Calculated properties

- clean (0001) facet of Ru, acetylacetone (enol) adsorbed, 1.01 nm² surface unit cell: r²SCAN+rVV10 shortest adsorbate–surface C–Ru distance (C of the adsorbate, Ru of the surface) 2.18 Å, shortest adsorbate–surface O–Ru distance (O of the adsorbate, Ru of the surface) 2.11 Å, shortest adsorbate–surface H–Ru distance (H of the adsorbate, Ru of the surface) 1.83 Å, maximum relative elongation of the molecule's C–H bonds on adsorption 9 %, Bader net charge of the adsorbate -0.60 e